Calculated properties

With r2SCAN+rVV10, we obtain for the etch step (*Si)2SiBr2 + HBr(g) → (*Si)SiBr3 + *SiH (HBr breaking the Si-Si back bond; once the site has reacted with 1 HBr) on Br-terminated Si(100)-(2×1), one Br per dimer atom (1.18 nm² slab cell) (remark: includes the strain of a crowded layer) a zero-point vibrational energy correction to the barrier from the adsorbed state of -0.03 eV, a change in zero-point energy from the separated reactants to the transition state of -0.01 eV, a zero-point energy contribution to the adsorption energy prior to reaction of 0.02 eV and a difference in zero-point vibrational energy between the product and the separated reactants of 0.08 eV. Calculations on Ni interstitial migration in MoSi2 (I4/mmm) with DFT-r2SCAN (remark: not checked against measurements; may not be converged with the cell's size) yield a formation energy of the highest transition state for Ni migration, referenced to bulk Ni of 5.41 eV. With harmonic transition-state theory on RPBE//rev-vdW-DF2, we obtain for the decomposition of surface-bound SiBr2CH3 to surface-bound CH3 and SiBr2 on silicon-terminated TaSi2(10-12) a decadic logarithm of the forward rate coefficient in s⁻¹ at 200 °C of 4.0, a decadic logarithm of the forward rate coefficient in s⁻¹ at 300 °C of 5.5, a decadic logarithm of the forward rate coefficient in s⁻¹ at 400 °C of 6.5 and a log10 of the reverse rate coefficient in s⁻¹ per surface site at 300 °C, for unit coverages of the reacting species of 7.3. Calculations on Cl-atom loss on electron ionization of gaseous RhOCl2 (products: RhOCl⁺ + Cl + 2 e⁻) with PBE0-D3(BJ)//ωB97X-D3(BJ) (remark: not checked against measurements; a ground state's spin is unsure) yield a reaction threshold energy from thermochemistry at 0 K of 12.79 eV. With optB88-vdW//rev-vdW-DF2, we obtain for the reaction C2H5* → CH3* + CH2* on Ni-terminated δ-Ni2Si(100) (axes b < a < c) (remark: the same calculation in rev-vdW-DF2 missed its lab check) an energy barrier for the surface reaction from the adsorbed initial state of 1.03 eV. With r2SCAN on r2SCAN+rVV10 geometries, we obtain for a freestanding (001)-oriented ZrO2 thin film 6 cation layers thick, cut from the ferroelectric orthorhombic Pca2_1 phase (c as the polar axis, biaxial strain of +1.5%, OH⁻/H⁺ adsorbed on the positive/negative polar surfaces, 1 each per 27 Å²) (remark: not checked against measurements; rough, as the bare film leaves this phase) an adsorption energy ΔE_ads of H2O on the bare slab, normalized per pair of surface charges added (negative if stabilizing) of -1.073 eV. Calculations on an O atom (bonded to 2 In and 2 Zn; 2.72 Å from the defect) at interstitial H (charge -1; as H on metal; nearest metals Zn at 1.6 Å, Zn at 1.7 Å, Zn at 2.9 Å, Zn at 3.1 Å and In at 3.3 Å) in amorphous InGaZnO4 of low density (5.53 g/cm³) with DFT-r2SCAN (remark: not checked against measurements; a learned potential made the glass; usually not the lowest form at this charge; without the cell's charged background, about 0.2 eV higher per unit of positive charge; with the core hole its sign may differ) yield an initial-state O 1s core-level binding energy shift relative to the O average in the defect-free film of 0.28 eV and an initial-state O 1s core-level binding energy shift relative to the same atom in the defect-free structure of -0.23 eV. With r2SCAN+rVV10, we obtain for zinc blende Ga0.75Sc0.25N with Lu on 4.17% of the cation sites (stress-free, one quasi-random Ga34Sc12Lu2N48 cell) (remark: not checked against measurements) an energy referenced to the wurtzite polymorph of 62.0 meV per formula unit.